* BiTaO5 (Cc): r2SCAN volume 12.7 Å³ per atom
* Ba$_{2}$CrS$_{4}$ (I4/mmm, #139): r2SCAN density 4.33 g/cm³, energy above competing phases 115 meV/atom, cohesive energy 4.44 eV/atom, states at Fermi level 0.70 per eV per atom
* YMoO$_{3}$ (Pnma, #62): r²SCAN+U+rVV10 density 6.31 g/cm³, energy above competing phases -34 meV/atom
* KBa$_{3}$Ir$_{6}$O$_{19}$ (R3, #146): r2SCAN shear modulus 47 GPa, Young's modulus 124 GPa